DFT results

* thermal ALD of Ru on Ru(0001) from [RuCl2(CO)3]2, then CH3OH, doses: 10 Pa for 2 s then 100 Pa for 10 s, with 5 s purges: a mean-field microkinetic model on rev-vdW-DF2 (worse than guessing on published processes) (remark: this model missed its lab check; the model has no sink for the precursor's carbon, so any that stays limits growth; by-products leave only because the model's crowding weakens their binding; unlimited, CVD-like growth from an endless supply of gas) net growth per cycle of ruthenium at a deposition temperature of 300 °C 0.37 atoms/nm², net growth per cycle of ruthenium at a deposition temperature of 400 °C 18 atoms/nm²